Computed values

PET-OMAD-S (machine-learned potential) gives Hg2Zn5S7 (R3m) a Hill-averaged shear modulus G_H of 26.28 GPa, an aggregate Young's modulus Y (VRH) of 69.93 GPa, a stiffness matrix element C11 of 100.6 GPa, a stiffness matrix element C12 of 51.54 GPa, a stiffness matrix element C13 of 45.77 GPa and a stiffness matrix element C33 of 136.0 GPa.

r2SCAN meta-GGA predicts that SrPdSn2 (Pnma) has a volumetric mass density of 7.129 g/cm³, an average nearest-neighbor distance ⟨d_NN⟩ of 2.865 Å, a length of lattice vector a of 8.679 Å, a cell length b of 7.470 Å, a unit-cell parameter c of 6.200 Å and an average nearest-neighbor distance at the 17-coordinate Sr site of 3.640 Å.

SCAN gives Ag2CuIn (P3m1) a formation enthalpy of 0.1 eV atom⁻¹.

DFT (PBEsol) gives Sc4RhCo2Hg (R-3m) (+1.2% biaxial strain in the (0001) plane) an ε_zz (z normal to the (0001) plane) of -1.187 %.

r2SCAN meta-GGA gives Hf4Mo (R-3m) a length of lattice vector a of 4.906 Å, a unit-cell parameter c of 14.81 Å, a volumetric mass density of 13.07 g/cm³, an average nearest-neighbor distance ⟨d_NN⟩ of 2.764 Å and a shortest Mo nearest-neighbor distance of 2.621 Å.

DFT (PBEsol) gives Hf3Pt2NiGe3 (P3m1) an average volume per atom of 18 Å3/atom.

HSE06 hybrid DFT gives Rb3NbO4 (I-42m) a calculated band gap of 4.7 eV.

optB88-vdW predicts that Au3Cu (Pm-3m) (-1% biaxial strain in the (111) plane) has a calculated band gap of 0.0 eV. As measured, unstrained Au3Cu (ordered L1_2, Pm-3m) has a band gap of 0 eV (metallic, no gap).

MS0 gives As2NbTe3 (P-3m1) (remark: doubtful: it includes the strain energy of another functional's geometry) a formation enthalpy of 0.2 eV atom⁻¹.

rev-vdW-DF2 predicts that ZrPt4S7Se3 (P3m1) (+0.8% biaxial strain in the (0001) plane) has an average volume per atom of 20 Å3/atom.

MACE-MPA-0 (machine-learned potential) predicts that Ti2WCr3 (P4/mmm) has a formation enthalpy of 0.0 eV atom⁻¹.

r²SCAN+D3(BJ) gives ordered Mo0.25W0.75Te2 (Cm) a volumetric mass density of 8.867 g/cm³, an average nearest-neighbor distance ⟨d_NN⟩ of 2.739 Å, a length of lattice vector a of 12.56 Å, a cell length b of 6.998 Å, a unit-cell parameter c of 15.53 Å and a β (conventional cell) of 113.8 °.

r2SCAN meta-GGA predicts that wolframite-type ScTaO4 (P2/c) (+1.2% uniaxial strain along [010]) has an E_strained − E_unstrained of 0.782 meV atom⁻¹ and a uniaxial stress (tension positive) of 2.017 GPa.

r2SCAN meta-GGA predicts that Ta3Cr5 (P4/mmm) (on the lattice of V3Cr5) has a calculated band gap of 0.0 eV.

r2SCAN meta-GGA predicts that NbMnCoPt (Pmmm) has a near-Fermi-level density of states (DOS, window half-width ≈ 0.2 eV) of 0.587 states/eV per atom, an average Fermi velocity of 3.547 10⁵ m/s, an electron spin polarization in an energy window around E_F of -88.21 % and a largest atomic spin magnetic moment of 3.191 μ_B.

HSE06 hybrid DFT gives a free-standing 2D crystal of WMo2S6 a length of lattice vector a of 5.463 Å, an average nearest-neighbor distance ⟨d_NN⟩ of 2.391 Å, a z_max − z_min of the atomic positions of 3.100 Å, a shortest Mo–neighbor distance in the first coordination shell of 2.392 Å and a distance from molybdenum to the furthest atom in its first coordination sphere of 2.392 Å.